Task: estimate the PBE result for cubic AgMg2Li (space group Fm-3m, #225) (-0.75% uniaxial strain along [111]).
Answer: D(E) averaged from about 0.2 eV below to about 0.2 eV above E_F 0.342 states/eV per atom, Fermi-surface average of v_F 10.37 10⁵ m/s, strain energy per atom 0.396 meV/atom and σ (uniaxial, tension positive) -0.732 GPa

Task: estimate the PBE result for monoclinic CuAu2Ni (space group C2/m, #12) (at 3 GPa) (remark: doubtful).
Answer: D(E) averaged from about 0.2 eV below to about 0.2 eV above E_F 0.566 states/eV per atom